When Cl⁻ formation from gaseous Hf(GeH3)Cl3 by electron-induced ion-pair dissociation, leaving Hf(GeH3)Cl2⁺ is calculated with r2SCAN-D4//ωB97X-D3(BJ) (remark: not checked against measurements), the thermodynamic energy threshold E_thr at 0 K is 9.24 eV.
When an O atom (bonded to 2 In, 1 Ga and 1 Zn; 3.45 Å from the defect) at interstitial H (charge +1; as a hydroxyl; nearest metals Zn at 2.5 Å, Zn at 2.5 Å, In at 2.5 Å, Ga at 2.8 Å and Ga at 2.8 Å) in amorphous InGaZnO_x (In/Ga/Zn molar ratio 4/2/3) is calculated with HSE06 on r2SCAN geometries (remark: such values missed their lab check; a learned potential made the glass; the sign means little, as η is near 1), the ¹⁷O quadrupole coupling constant (C_Q) is -2.38 MHz.
When the aqueous equilibrium [In(NH3)2(H2O)4]³⁺ + NH3 ⇌ [In(NH3)3(H2O)3]³⁺ + H2O is calculated with DLPNO-CCSD(T)/CBS//B3LYP-D4 plus ωB97M-V/SMD solvation with no outer waters (remark: the same calculation in ωB97M-V/SMD missed its lab check; the method's mean absolute error on like measurements is 9.5 log units), the log K for binding at 25 °C is 7.1.
We ran r2SCAN+rVV10 on isolated potassium atom on a free-standing hexagonal BN monolayer with a single nitrogen vacancy (where it lands from above, in a periodic sheet of 71 atoms) and found that its absolute HOMO level on the vacuum scale, atom side is -2.64 eV and its energy of the lowest unoccupied state referenced to the atom-side vacuum level is -0.94 eV.
We ran DD-PBE0 on HSE06 geometries on V_{Y} in cubic Y2O3 (Ia-3) (charge +2, spin 3/2, on the Y site with 6 O at a mean 2.28 Å, about C2 symmetry, nucleus: Y with 6 O at 2.20 to 2.40 Å, 2.4 Å from the atom with the most spin, mean of 2 alike) (remark: the state is in doubt; the ground state is unsure) and found that its atomic spin population (Voronoi partitioning) is -0.003 electrons.
We ran PBEsol + Landauer transport on the C11b MoSi2(110) / C54 TiSi2(001) junction (listed from the bottom up, strained by up to 2.8%, close-packed rows parallel, with a the shortest axis and c the longest) (remark: the same calculation in r2SCAN missed its lab check on sharp joins of pure metals; an idealized interface; sensitive to the cell, as the crystal has few channels) and found that its RA is 9.85 fΩ m², its ⟨R⟩ for electrons incident from the bottom MoSi2 is 45.0 %, its mean electron reflection probability for incidence from the upper TiSi2 is 87.8 % and its specific Landauer conductance (per unit area) is 0.06745 ×10¹⁵ S/m².
When the formation of cyclo[CH(SiH)CHCHCHCH]* and H* from cyclo[CH(SiH2)CHCHCHCH]* on the Si termination of MnP-type RhSi(011) (lattice constants b < a < c) is calculated with rev-vdW-DF2 (remark: not checked against measurements), the ΔrE for separately adsorbed species is 0.13 eV.
We ran optB88-vdW//rev-vdW-DF2 on the reaction Co(tmeda)Cl2(g) + 8 SiH2Cl2(g) → CoSi2(s) + tmeda(g) + 6 SiHCl3(g) + 5 H2(g) (tmeda: tetramethylethylenediamine) (remark: this method missed its lab check, putting depositions too far uphill) and found that its reaction energy without zero-point or thermal corrections is -2.40 eV, its ΔG_rxn (200 °C, each gas at 1 bar) is -3.81 eV, its ΔG_rxn (300 °C, each gas at 1 bar) is -4.04 eV and its ΔG_rxn (400 °C, each gas at 1 bar) is -4.29 eV.
We ran transition-state theory on rev-vdW-DF2//r2SCAN+rVV10 on the reaction O-H* + Ru(tmm)(CO)3 → O-Ru(CO)3(tmm·H)* (Ru(tmm)(CO)3 = tricarbonyl(trimethylenemethane)ruthenium) at a full inhibitor layer of acetylacetone (enol) (bound by Hacac + OH* → C5H7O2* + H2O; 3.3 per nm²) on amorphous HfO2 with 6.7 OH per 100 Å² of surface (1.19 nm² cell, gas at 10 Pa) (remark: not checked against measurements; a higher saddle may lie on the way; a surface atom is drawn up, over an unknown barrier; an unconfirmed saddle; one patch of a glass that a learned potential made; with estimated vibrations) and found that its log10 k_fwd (k_fwd in s⁻¹, adsorbed reactant) at 250 °C is -14.5.
We ran r2SCAN-D4//ωB97X-D3(BJ) on the gas-phase dissociative ionization e⁻ + Ga(O)Me → GaMe⁺ + O + 2 e⁻ (remark: not checked against measurements) and found that its thermodynamic energy threshold E_thr at 0 K is 12.31 eV.
We ran DLPNO-CCSD(T)/CBS//B3LYP-D4 plus ωB97M-V/SMD solvation on the CH3C(O)OOH + Si(SiH3)4 reaction yielding CH3COOH + Si(SiH3)3(OSiH3) in water (undissociated molecules at 1 mol/L in pure water, no explicit solvent) (remark: checked against only a few measurements) and found that its change in Gibbs energy on reaction at 25 °C is -472.4 kJ/mol.
When orthorhombic ZrAl (Cmcm) is calculated with RPBE (remark: not checked against measurements), the unbound Schottky defect formation energy per f.u. is 4.76 eV, the formation energy of a well-separated antisite pair is 2.42 eV, the formation energy of an Zr Frenkel pair (isolated vacancy and interstitial) is 6.38 eV and the formation energy of an Al Frenkel pair (isolated vacancy and interstitial) is 4.51 eV.